Computed values

Crystal	Space group	Case	Theory	Average volume per atom [Å^3/atom]
Mn2AlGe	I4mm	+1% uniaxial strain along [110]	r2SCAN+rVV10	13.3
CdZnIn4O8	R3m, No. 160	-	HSE06	13.2
Ta2W2Ru	Fmmm, No. 69	-	HSE06	16.1
Ba3BeN2O	P4/mmm, No. 123	-	PBEsol	20.0